First-principles data

With r²SCAN+D3(BJ)-ATM, we obtain for a neutral I vacancy (3-fold site) in Zn$_3$PBrI$_2$ in Pm, monoclinic (28-atom supercell, referenced to the pure elements) a formation energy E$_f$ of 3.44 eV.

Calculations on a (010) slab of RuAsSe in P2$_1$/c, monoclinic (9.1 Å thick film) with HSE06 hybrid DFT yield a calculated minimum vertical band gap of 0.565 eV.